[PBEsol with a finer k-mesh on r²SCAN+rVV10 geometries] IrAl/Al0.67Sc0.33N/IrAl stack in short circuit ((0001)-oriented wurtzite film, Ir-terminated (001) electrodes), 8 cation planes thick, ordered alloy with zigzag chains of the rarer cation, CsCl-type IrAl strained to fit the film, abrupt single-domain model, polarized from bottom to top, with one N moved from the film's outermost layer into the electrode at the top interface, one per 83 Å², neutral cell (remark: not checked against measurements; the electrode is strained by up to 5.7%): energy to move that N into the electrode = 3.61 eV